DFT results

monoclinic ZrO2 (No. 14), vacancy on the Zr sublattice, charge state -4, free-carrier scattering neglected, defect concentration 1 × 10²⁰ cm⁻³, T = 300 K, RTA | HSE06 (partly with r2SCAN force constants) + T-matrix and Boltzmann transport (remark: the same calculation in r2SCAN missed its lab check on dopants that give free carriers; the defect's scattering is probably a little low; the change in the bonds probably reaches beyond the atoms calculated; the host's anharmonic force constants fit less well than usual; a lower structure may have been missed; this charge state may not be the stable one) | phonon mean free path Λ corresponding to a normalized cumulative thermal conductivity of 50%: 14 nm
rhombohedral GaInZnO4 (No. 160), Au substitutional on Ga (AuGa), BTE-RTA at 300 K, ordered configuration, neutral defect density 1 × 10^20 cm^-3 | HSE06 (partly with r2SCAN force constants) + T-matrix and Boltzmann transport (remark: the same calculation in r2SCAN missed its lab check; the real, disordered material conducts heat much less well) | phonon mean free path Λ corresponding to a normalized cumulative thermal conductivity of 50%: 190 nm